We ran PBEsol on the neutral La_{Zn} defect (site 1 of 3) in La2Ag3Zn4In [P-4m2] (30-site supercell, all Δμ = 0 relative to the elemental phases) and found that its E_form is 0.92 eV.